monoclinic Cu2V2Se3S3 in Pm, +1.5% uniaxial deformation along [001]; TM; calculated band-gap energy 0.00 eV
monoclinic C14H14I6Sn in Cc; B3PW91; calculated band-gap energy 1.63 eV
tetragonal MnFe2Al in P4/mmm; LDA; calculated band-gap energy 0.00 eV
Mg8SSe7 in P3m1; SCAN+rVV10; calculated band-gap energy 3.32 eV
Sn in Cmcm, -1.5% biaxial strain in the (001) plane; HSE06; calculated band-gap energy 0.31 eV [lab value: unstrained Sn (α): band gap = 0.0 eV (0 K, direct)]
Pt3Si in C2/m, -3% biaxial strain in the (100) plane, other dimensions held; r2SCAN+D3(BJ)-ATM; calculated band-gap energy 0.00 eV
tetragonal Sc2ZrTiCo4 in P4/mmm, (100) in-plane biaxial strain of +3.6%; LDA; calculated band-gap energy 0.00 eV
tetragonal CrFe2Rh in I4/mmm; PBEsol (remark: doubtful); calculated band-gap energy 0.00 eV
tetragonal VCoGe2 in P4/nmm, (001) in-plane biaxial strain of -1%; r2SCAN+SOC; calculated band-gap energy 0.00 eV
rhombohedral Hg7Se6Te in R3m, at p = 1 GPa; PBEsol; calculated band-gap energy 0.00 eV
CdNiO2 in Pmmm, on the lattice of MgNiO2; WC; calculated band-gap energy 0.00 eV
tetragonal Au2ZnSiS4 in I-4; LDA (VWN); calculated band-gap energy 0.52 eV
cubic Kr in Fm-3m, (111) in-plane biaxial strain of +2%; HSE06+D3; calculated band-gap energy 8.62 eV [lab value: unstrained Kr (solid, Fm-3m): band gap = 11.7 eV (from Wannier series limit, n=2 and 3 lines, optical exciton series)]
monoclinic CaSeF in C2/m; AM05; calculated band-gap energy 2.24 eV
monoclinic Sc5HfN6 in C2/m; HSE06; calculated band-gap energy 0.00 eV
tetragonal Hg2Cd3S4Se in I-4m2; sX-LDA; calculated band-gap energy 0.94 eV
trigonal Y2Pd4In3 in P-3m1; HSE06; calculated band-gap energy 0.00 eV
cubic MgZrNi4 in F-43m; HSEsol; calculated band-gap energy 0.00 eV
ScAsS4 in I-4; r2SCAN; calculated band-gap energy 1.59 eV
FeRuZn6 in Cmcm, +1.5% shear strain between [010] and [001]; PBEsol; calculated band-gap energy 0.00 eV
orthorhombic GaAlBi2 in Aem2; LDA; calculated band-gap energy 0.00 eV
rhombohedral Nb3W2Mo2 in R-3m; HSE06; calculated band-gap energy 0.00 eV
trigonal Mg4Zn4Se7Te in P3m1; GW (G0W0@r2SCAN); calculated band-gap energy 2.26 eV
rhombohedral In4Al3P4As3 in R3m, at p = 1.5 GPa; HSE06; calculated band-gap energy 1.69 eV
Zr2WGe2 in P4/mbm; HSE06; calculated band-gap energy 0.00 eV
tetragonal MgAg2SnSe4 in I-42m; HSE06; calculated band-gap energy 1.08 eV
W3GaC2 in P63/mmc, -1.6% biaxial strain in the (0001) plane; PBEsol; calculated band-gap energy 0.00 eV
Au8In in I4/mmm, -2.25% uniaxial strain along [110], other dimensions held; optPBE-vdW; calculated band-gap energy 0.00 eV
C3Si in Pmma, +4.5% biaxial strain in the (001) plane; HSE06; calculated band-gap energy 1.64 eV
monoclinic Al3Te2Se2 in C2/m; HSE06; calculated band-gap energy 0.00 eV
trigonal LaHBrI in P-3m1; evGW0@r2SCAN; calculated band-gap energy 6.49 eV
tetragonal VNi in P4/mmm; LDA (VWN); calculated band-gap energy 0.00 eV